{"formula": "RuCp2 adsorbed on bare Cu(100)", "case": "coverage 0.99 per nm², intact", "xc": "r2SCAN+rVV10", "remark": "partly dissociated, with a bond stretched by over 18%", "deformation energy of the surface [eV]": 0.14, "deformation energy of the adsorbate [eV]": 5.55, "interaction energy of the deformed adsorbate and surface [eV]": -6.74, "nonlocal dispersion term of the adsorption energy [eV]": -0.94}
{"formula": "α-Ga2O3 (R-3c) with Cl on 1.04% of the O sites (6.5×10²⁰ cm⁻³)", "case": "periodic array of neutral dopants, at the undoped r2SCAN lattice, no spin-orbit coupling", "xc": "LAK on r2SCAN geometries", "remark": "the same calculation in HSE06 missed its lab check", "calculated change in the band gap (undoped host with as many electrons in jellium) [eV]": -0.006, "optical effective mass (undoped host with as many electrons in jellium) [m_e]": 0.376, "unscreened plasma energy (undoped host with as many electrons in jellium) [eV]": 1.54}
{"formula": "wurtzite ZnO", "sg": "P6_3mc, No. 186", "case": "Pt at the Zn position (PtZn), spin-polarized, total moment 1 μB at charge state +1 and 0 μB at charge state 0", "xc": "HISS", "remark": "the spin is unsure; such barriers missed their lab check, and real ones can be far lower", "classical capture barrier from the configuration-coordinate curves (electron capture at charge +1) [eV]": 0.00, "Marcus capture barrier (electron capture at charge +1) [eV]": 0.00, "Marcus capture barrier (hole capture at charge 0) [eV]": 0.26}
{"formula": "[Au(C3H3O4)(H2O)3]²⁺(aq) ⇌ [Au(C3H3O4)(OH)(H2O)2]⁺(aq) + H⁺(aq)", "case": "ligand, in any protonation state: malonate", "xc": "r2SCAN-D4/SMD//B3LYP-D4 with 12 explicit outer waters", "remark": "the same calculation in ωB97M-V/SMD missed its lab check; the method's mean absolute error on like measurements is 2.6 log units; a species may have a lower form", "pKa at 25 °C": -4.5}
{"formula": "reaction ZrCp2* → Zr(cyclo[CCHCHCHCH])(Cp)* + H* on Al-terminated D023-ZrAl3(110)", "xc": "harmonic transition-state theory on RPBE//rev-vdW-DF2", "remark": "an adsorbate's ring lies on the surface, and has nearly left its metal", "log10 of the backward rate constant in s⁻¹ (300 °C, per site at unit coverages)": 0.9}
{"formula": "hydroxylated m-ZrO2(001) with 7.5 bridging OH per nm²", "case": "etch step *Zr + *OH + HI(g) → *Zr-I + H2O(g) (HI turning OH into H2O), A_cell = 1.07 nm²", "xc": "RPBE//r2SCAN+rVV10", "remark": "not checked against measurements; a barrierless path may exist", "activation barrier (from the adsorbed state) [eV]": 0.03, "transition-state energy (relative to the separated reactants) [eV]": 0.18, "reverse barrier (from the adsorbed products) [eV]": 0.50, "overall barrier (largest rise from any state to a later one, desorption included) [eV]": 0.30}
{"formula": "CHOH on the (321) surface of molybdenum precovered with 6.3 bromine atoms per nm²", "case": "slab cell with a surface area of 1.11 nm²", "xc": "rev-vdW-DF2", "shortest bond from adsorbate C to surface Mo [Å]": 2.22, "shortest bond from adsorbate O to surface Mo [Å]": 2.26, "C-H bond length within the adsorbate [Å]": 1.10, "C-O bond length within the adsorbate [Å]": 1.47, "O-H bond length within the adsorbate [Å]": 1.00}
{"formula": "SiH3Cl adsorbed on Ni-precovered (15.6 nm⁻²) Si-terminated NiSi2(111)", "case": "slab cell with a surface area of 1.15 nm²", "xc": "rev-vdW-DF2", "shortest bond from adsorbate Si to surface Ni [Å]": 2.31, "shortest bond from adsorbate Si to surface Si [Å]": 2.81, "shortest bond from adsorbate H to surface Ni [Å]": 1.53, "shortest bond from adsorbate Cl to surface Ni [Å]": 2.34, "longest Si-H bond length within the adsorbate [Å]": 1.80, "Si-Cl bond length within the adsorbate [Å]": 2.20}
{"formula": "Ti-doped antipolar orthorhombic Pbca ZrO2 with 12.5% of the cation sites occupied by Ti", "case": "Zr28Ti4O64 SQS supercell, one configuration, matched to the polar phase's (111) plane at 0% biaxial strain, own lowest-energy orientation", "xc": "r²SCAN", "remark": "not checked against measurements", "shortest edge of the pseudocubic cell [Å]": 5.010, "middle edge of the pseudocubic cell [Å]": 5.069, "longest edge of the pseudocubic cell [Å]": 5.257}
{"formula": "Ga_As near the Al2O3/In0.5Ga0.5As(110) interface", "case": "d = 3.1 Å from interface 1 on the In0.5Ga0.5As side, upper In0.5Ga0.5As (110) face contacting Al2O3, 2×Ga + 2×In coordination", "xc": "TASK", "remark": "one site in one model; one charge is only metastable; the same calculation in HSE06 missed its lab check", "transition level above valence band of In0.5Ga0.5As (+2/+1) [eV]": -0.25, "transition level above valence band of In0.5Ga0.5As (+2/0) [eV]": -0.24, "transition level above valence band of In0.5Ga0.5As (+1/0) [eV]": -0.23}
{"formula": "gas-phase reaction RuH(O)F3 + H2 → RuH2(O)F2 + HF", "xc": "transition-state theory with Eckart tunneling on CCSD(T)//ωB97X-D3(BJ)", "remark": "the same calculation in ωB97M-V missed its lab check on rates; a species has a lower, rearranged form; its basis overbinds saddles with such heavy atoms, so the barrier is probably too low", "log10 of the rate constant in cm³ molecule⁻¹ s⁻¹ (100 °C, high-pressure limit)": -25.8, "log10 of the rate constant in cm³ molecule⁻¹ s⁻¹ (200 °C, high-pressure limit)": -22.9, "log10 of the rate constant in cm³ molecule⁻¹ s⁻¹ (300 °C, high-pressure limit)": -21.0, "log10 of the rate constant in cm³ molecule⁻¹ s⁻¹ (400 °C, high-pressure limit)": -19.7}
{"formula": "clean Ge(100)-p(2×2) with buckled dimers", "case": "N atom (bonded to 2 C and Hf; one of 2 alike) of intact adsorbed Hf(NMe2)4, at a coverage of 0.78/nm²", "xc": "PBEsol ΔSCF on r2SCAN+rVV10 geometries", "remark": "not checked against measurements", "core-level N 1s binding-energy shift (relative to N bonded to 2 C and Hf in gaseous Hf(NMe2)4) [eV]": 0.07}
{"formula": "near-interface H interstitial in the nitrided SiO2/4H-SiC(11-20) stack", "case": "0.2 Å into the 4H-SiC from interface 1, bonded to 1 N at charge +1, bonded to 1 Si at charge -1", "xc": "HSE06", "remark": "one site in one model", "net spin moment (charge state 0) [μB]": 1, "intrinsic atomic orbital (IAO) charge of the H atom (charge state 0) [e]": 0.00, "largest Hirshfeld spin of one atom, on H (charge state 0) [μB]": 0.43}
{"formula": "interstitial H near the interface of HfO2/SiO2 on Si(001)", "case": "6.5 Å into the Si from interface 1, the upper (001) face of Si against SiO2, bonded to 2 Si at charge +1, bonded to 1 Si at charge -1, Fermi level at the VBM of Si, against H2 molecules", "xc": "r²SCAN", "remark": "one site in one model; its depth differs with its charge; not checked against measurements", "formation energy (charge -1) [eV]": 2.15}
{"formula": "a-In–Ga–Zn–O with cation ratio In:Ga:Zn = 1:2:1", "case": "In atom (bonded to 6 O at 2.11 to 2.38 Å) (the higher in coupling of 2 such), defect-free, melt-quenched sample 7", "xc": "LAK on r2SCAN geometries", "remark": "such values missed their lab check, which had only other elements; a learned potential made the glass; the sign means little, as η is near 1", "quadrupole coupling C_Q of ¹¹⁵In [MHz]": 169}
{"formula": "Ga-Zn-O in the amorphous phase (Ga:Zn at. ratio 1:1)", "case": "Zn atom (bonded to 3 O; to 4 O without the defect; 2.53 Å from the defect) at an O vacancy (charge 0; the missing O was bonded to 2 Ga and 1 Zn; nearest metals Ga at 1.5 Å, Ga at 1.7 Å, Zn at 2.5 Å, Ga at 3.5 Å and Ga at 3.8 Å)", "xc": "r²SCAN", "remark": "such values missed their lab check; a learned potential made the glass", "quadrupole coupling C_Q of ⁶⁷Zn [MHz]": 45.1, "field-gradient asymmetry η": 0.28}